DFT results

(100) silicon with a 2×1 dimer reconstruction and every dimer atom singly H-terminated, etch step (*Si)2(*SiH)SiH + H2O2(g) → (*Si)(*SiH)SiH(OH) + *Si(OH) (H2O2 breaking the Si-Si back bond; biaxially strained by -2%), 1.14 nm² cell
functional: RPBE//r²SCAN+rVV10
remark: not checked against measurements
reaction energy (from the separated reactants to the product): -3.01 eV

SiCl3OC(CH3)(CHC(CH3)(O))(ads) → acac(ads) + SiCl3(ads) on NiSi(010) with Ni/Si termination (axes b < a < c), acac: acetylacetonate
functional: rev-vdW-DF2
remark: not checked against measurements; a lower, chelated state may have been missed
reaction energy (each species adsorbed separately): -1.04 eV

Ge(100)-(2×1) surface with every surface dimer terminated by one F per atom, etch step (*Ge)2GeF2 + Cl(g) → (*Ge)GeClF2 + *Ge• (Cl• breaking the Ge-Ge back bond; once the site has reacted with 1 F2), 1.28 nm² cell
functional: RPBE//r²SCAN+rVV10
remark: not checked against measurements; without the halogen atom's spin-orbit coupling
reaction energy (from the separated reactants to the product, at the best site found): -1.65 eV

the reaction SiH2Cl2* → SiH2Cl* + Cl* on Co/Si-terminated CoSi(100) precovered with 1.3 iPr-amd per nm², 1.56 nm² cell, iPr-amd: N,N'-diisopropylacetamidinate
functional: RPBE//rev-vdW-DF2
remark: not checked against measurements; it may split as it lands
reaction energy (each species adsorbed separately): -0.44 eV